{"formula": "tetragonal NiUC2", "sg": "P4/nmm, No. 129", "xc": "rVV10", "calculated energy band gap [eV]": 0.00}
{"formula": "tetragonal Nb5Si3", "sg": "I4/mcm, No. 140", "case": "external pressure of 8 GPa", "xc": "vdW-DF2", "electronic DOS in a window of about ±0.4 eV centered on the Fermi energy [states/eV per atom]": 0.422}